## orthorhombic K2PtAs2 in Cmcm, free holes
r²SCAN with spin–orbit coupling results
remark: The undoped crystal's own electrons and holes change the coefficient by 10 μV/K or more up to 10¹⁸ per cm³ at 300 K, up to 10²⁰ at 600 K and up to 10²⁰ at 900 K, and the second set's often at heavier doping and lower temperature too. Those values hang on the gap, and on giving electrons and holes the same relaxation time. r2SCAN usually makes a gap too narrow. HSE06 gives these bands a gap of 0.86 eV
thermoelectric power (TEP) at 600 K with doping of 1e+18 per cubic centimetre: 59 μV/K
thermoelectric power (TEP) at 600 K with doping of 1e+19 per cubic centimetre: 156 μV/K
thermoelectric power (TEP) at 600 K with doping of 1e+20 per cubic centimetre: 253 μV/K
thermoelectric power (TEP) at 600 K with doping of 1e+21 per cubic centimetre: 54 μV/K